DFT results

Crystal & Symmetry & System & Theory & Remark & Result \\
\hline
Ba5Mg & P4/mmm, No. 123 & - & HSE06 & - & calculated band gap 0.00 eV \\
zincblende magnesium selenide & - & +2.4% biaxial strain in the (001) plane & PET-OMAD-S (machine-learned potential) & - & mean lattice thermal conductivity at 300 K 15.29 W/(m K); lattice thermal conductivity across the c axis at 300 K 15.60 W/(m K); lattice thermal conductivity along the c axis at 300 K 14.67 W/(m K); mean lattice thermal conductivity at 300 K with a single isotope of each element 16.21 W/(m K) \\
CaAuGe & P63/mmc, No. 194 & on the lattice of CaPtGe & HSE06 & - & calculated band gap 0.00 eV \\
SiAsS & P-1, No. 2 & - & LDA & doubtful: it relaxed to a cell whose proportions differ from the given one's by over 8% & lowest optical phonon at the zone centre (negative if imaginary) 109.0 cm⁻¹ \\
Al2Si2O7 & C2/m & - & PBEsol & - & calculated band gap 5.34 eV \\
CaPtP & P63/mmc, No. 194 & - & LDA & - & density of states within about 0.2 eV of the Fermi level 0.502 states/eV per atom \\
MoPt3 & I4/mmm, No. 139 & - & r2SCAN & - & resistivity from phonons at 300 K (in the basal plane) 12.01 μΩ cm; resistivity from phonons at 300 K (along c) 23.47 μΩ cm; electron-phonon coupling constant λ 0.351; electrons' mean free path at 300 K 6.618 nm \\
ordered Sn0.5Si0.5O2 & I-4, No. 82 & - & SevenNet-0 (machine-learned potential) & - & volume 19.0 Å³ per atom \\
HfZrMoRh & P4mm & at 6 GPa & PBEsol & - & lowest optical phonon at the zone centre (negative if imaginary) 100.6 cm⁻¹ \\
V4C2PS & P-6m2, No. 187 & - & optB88-vdW & doubtful: it includes the strain energy of another functional's geometry & energy of formation -0.80 eV per atom \\
ordered KInSi1.5Ge0.5O6 & P1, No. 1 & - & DD-r²SCANH & - & calculated band gap 7.15 eV \\
ScGa3Se4Te2 & C2 & - & r2SCAN & - & volume 25.7 Å³ per atom \\